HSE06 hybrid DFT gives Au2 Gd2 Sn1 (100) (space group P4/mbm) (3.9 Å thick) (remark: doubtful: it includes the strain energy of another functional's geometry) a surface energy per unit area of 1.1 J m⁻².
r2SCAN meta-GGA gives the (001) face of sanguite (potassium copper trichloride) (8.6 Å thick) (remark: not the ground state; doubtful: it includes the strain energy of another functional's geometry) a surface energy per unit area of 0.4 J m⁻².
PET-OMAD-S (machine-learned potential) predicts that H4 Pd1 Rb2 (100) (space group P4<sub>2</sub>/mnm) (14.5 Å thick) has a surface energy per unit area of 0.2 J m⁻².
EAM (force field) gives Au4 Pd3 (010) (space group Immm) (9.8 Å thick) a surface energy per unit area of 1.3 J m⁻².
GGA-PBEsol predicts that Ba1 Pd2 Sb1 Sn1 (010) (space group P2<sub>1</sub>/m) (4.7 Å thick) has a surface energy per unit area of 0.8 J m⁻².
HSE06 hybrid DFT predicts that Ga1 O2 Tl1 (010) (space group Ima2) (12.0 Å thick) has a surface energy per unit area of 0.8 J m⁻².
r²SCAN+D3(BJ)-ATM predicts that Be1 Li1 N1 (001) (space group P2<sub>1</sub>/c) (7.1 Å thick) has a surface energy per unit area of 2.9 J m⁻².
r²SCAN+D3(BJ) predicts that the (010) surface of Be2HgZnSe4 (space group Cm) (9.7 Å film) has a surface energy per unit area of 0.4 J m⁻².
r2SCAN meta-GGA gives Cu2 Mn1 S4 Si1 (100) (space group I-42m) (7.9 Å thick) a surface energy per unit area of 1.1 J m⁻².
r2SCAN meta-GGA gives Co3 Fe1 Ni8 (10-10) (space group P-31m) (11.0 Å thick) (remark: doubtful: it includes the strain energy of another functional's geometry) a surface energy per unit area of 2.6 J m⁻².
SevenNet-l3i5 (machine-learned potential) predicts that Pd3 Ta2 (110) (space group I4/mmm) (4.0 Å thick) has a surface energy per unit area of 1.4 J m⁻².
HSE06 hybrid DFT predicts that the (10-10) surface of RbK2I3 (space group P-3m1) (13.1 Å film) has a surface energy per unit area of 0.3 J m⁻².
HSE06 hybrid DFT predicts that Ag1 La2 Ni1 Zn1 (001) (space group P2<sub>1</sub>/m) (13.8 Å thick) (remark: doubtful: it includes the strain energy of another functional's geometry) has a surface energy per unit area of 0.7 J m⁻².
r2SCAN meta-GGA gives the (311) surface of PtIn2 (space group Fm-3m) (7.7 Å film) a surface energy per unit area of 1.2 J m⁻².
PBEsol+U gives the (11-20) surface of PdNiF6 (space group R-3) (7.4 Å film) (remark: doubtful: it includes the strain energy of another functional's geometry) a surface energy per unit area of 0.7 J m⁻².
HSE06 hybrid DFT predicts that β-lithium aluminum hydride (001) (7.8 Å thick) has a surface energy per unit area of 0.1 J m⁻².